compound  space group  case  functional  remark  result
ZrTeS4  C2/m  -  rVV10  -  theoretical band gap Eg 0.85 eV
Ge6S3Se2Te  Cm  -  DFT (PBEsol)  -  GH 29.13 GPa; Young's modulus (Voigt–Reuss–Hill average) 66.56 GPa; isotropic Poisson ratio (VRH) 0.142
BrHSTl2(100)  P2_1/m, no. 11  slab thickness = 6.0 Å  r2SCAN meta-GGA  -  film thickness t from the outermost nuclear positions 4.587 Å; closest atom–atom distance 1.346 Å
intermetallic ZrCo2Ni4(101)  I4/mmm, no. 139  slab thickness = 11.0 Å  HISS  doubtful: it includes the strain energy of another functional's geometry  surface energy 1.20 J/m2
intermetallic MgHfPtPd  F-43m, no. 216  -  r2SCAN meta-GGA  -  density of states N(E) averaged over approximately EF ± 0.4 eV 0.500 states/eV per atom
intermetallic CrRh2Sn  I4/mmm, no. 139  neutral vacancy on the tin sublattice, 32 atoms per supercell, pure elements as reference  DFT (PBEsol)  -  E_f 3.79 eV
CsTiSe2 (cesium titanium selenide)  C2/c, no. 15  -  DFT (PBEsol)  doubtful: the gap is so narrow that the bands may be inverted  reciprocal of the direction-averaged inverse hole effective mass 2.905 m₀
intermetallic Ti4AuZn(110)  P4/mmm, no. 123  slab thickness = 4.2 Å  r2SCAN+SOC  doubtful: it includes the strain energy of another functional's geometry  surface energy 1.96 J/m2
Ba3MgGe2  Ibam  (010) surface, 7.7 Å film  r2SCAN meta-GGA  -  ionization potential (IP) 1.77 eV
MoBiO4  Pnc2  (010) surface, 8.1 Å film  HSE06 hybrid DFT  doubtful: this k-mesh is coarse for a metal  EA 3.92 eV
TiPd2  C2/m  -  SevenNet-0 (machine-learned potential)  -  atomic volume 15.5 Å³ per atom
ordered Ta0.375Nb0.625P  P1, no. 1  germanium dopant on a phosphorus site (site 1 of 5), 1/16 substitution  optB88-vdW  -  theoretical E_LUMO − E_HOMO 0.000 eV
Ni5O3S5  Cm, no. 8  -  HSE12s  -  theoretical band gap Eg 0.00 eV
Ca2RuH6 (calcium ruthenium hydride)  Fm-3m, no. 225  -  PBEsol+DMFT  -  largest persistent d-electron local moment in the paramagnet 0.029 Bohr magnetons; max. d-shell μ_inst 1.194 Bohr magnetons
CaZrN2 (calcium zirconium nitride)  R-3m, no. 166  neutral vacancy on the nitrogen sublattice, 28 atoms per supercell, pure elements as reference  r2SCAN+D3(BJ)-ATM  -  E_f 3.92 eV
intermetallic CaMgY2  -  (110) film, roughly 8 angstroms thick, using the ordered phase's crystallographic axes, outermost calcium atoms replaced by strontium  r2SCAN meta-GGA  -  vacuum work function 2.87 eV
ClH2La  R-3m, no. 166  -  PET-OMat-S+D3(BJ) (machine-learned potential)  -  compression modulus 36 GPa
YScSb2  P-3m1  neutral Y vacancy, 36-atom cell  DFT (PBEsol)  -  density of states N(E) averaged over approximately EF ± 0.4 eV 0.323 states/eV per atom
S3Se2TeZn6  P3m1, no. 156  neutral vacancy on the sulfur sublattice (site 2 of 3), 36 atoms per supercell, pure elements as reference  HSE06 hybrid DFT  doubtful: it includes the strain energy of another functional's geometry  E_f 3.85 eV
V4Ru3Co  P4/mmm  (110) surface, 4.2 Å film  r2SCAN meta-GGA  doubtful  theoretical band gap Eg 0.00 eV
CaRhSi (calcium rhodium silicide)  P4/nmm, no. 129  -  r2SCAN+SOC  -  density of states N(E) averaged over approximately EF ± 0.2 eV 0.455 states/eV per atom
TlFeBr4  Pnna  (001) surface, 5.1 Å film  HISS  not the ground state  ionization potential (IP) 8.11 eV
HfNbSeTe3  Pm  neutral Nb-on-Te antisite (site 2 of 3), 24-atom cell  r2SCAN+D3(BJ)  -  density of states N(E) averaged over approximately EF ± 0.4 eV 0.431 states/eV per atom
orthorhombic S3Sb2  -  molybdenum dopant on an antimony site (5-fold site), 1/16 substitution  rVV10  -  total spin moment per cell 3 Bohr magnetons; largest atomic spin magnetic moment 1.879 Bohr magnetons
Zr3Ni2Si4 (zirconium nickel silicide)  C2/m, no. 12  (110) slab, slab thickness = 10.8 Å  HSE12s  doubtful: it includes the strain energy of another functional's geometry  surface energy 1.98 J/m2
intermetallic Zr4Cu3(110)  I4/mmm, no. 139  slab thickness = 11.4 Å  DFT (PBEsol)  -  density of states N(E) averaged over approximately EF ± 0.2 eV 0.868 states/eV per atom
ordered Rb0.5Na0.5PbSb0.25As0.75  Cm, no. 8  -  r2SCAN meta-GGA  -  compression modulus 23 GPa
ordered ReO3-type F6FeZr  -  neutral vacancy on the zirconium sublattice, 32 atoms per supercell, pure elements as reference  DFT (PBEsol)  -  E_f 10.39 eV
LiCrSe2  R-3m  -  OFR2  -  magnetic moment 0.75 μB per atom
K2BaTa3O9  P-3m1  neutral K vacancy, 30-atom cell, from the pure elements  DFT (PBEsol)  -  E_f 1.79 eV
ordered Cd0.75Hg0.25S0.25Se0.75  Amm2, no. 38  -  r2SCAN meta-GGA  -  theoretical band gap Eg 0.55 eV
BrHOSr  P6_3mc, no. 186  -  HSE06 hybrid DFT  -  theoretical widest band gap in the vicinity of the Fermi level 5.779 eV; theoretical E_LUMO − E_HOMO 5.779 eV